Calculated properties

- Cl_O in a-InGaZnO4 (cooling rate 270 K/ps), O site, d(O–Ga) = 1.90, 2.04 Å and d(O–In) = 2.12, 2.30 Å in the pristine structure: DD-PBE0 (remark: a learned potential made the glass; not checked against measurements; one site in one model; includes a lasting rearrangement of the glass) transition level below conduction band (+1/-1) -0.37 eV
- interstitial H in amorphous In-Ga-Zn oxide (In:Ga:Zn = 5:1:3), mean over sites: HSE06 (remark: a learned potential made the glass; not checked against measurements; the RPA puts such levels lower in energy) transition level below conduction band (+1/-1, counting only the hydride at -1) -1.22 eV